Computed values

When the gas-phase reaction PMe2(SiMe3) → PMe2 + SiMe3 is calculated with a collision-limit estimate on r²SCAN-D4//PBE0-D3(BJ) (remark: not checked against measurements), the upper bound on log10(k∞/s⁻¹) at 200 °C is -11.2, the upper bound on log10(k∞/s⁻¹) at 300 °C is -6.0 and the upper bound on log10(k∞/s⁻¹) at 400 °C is -2.3.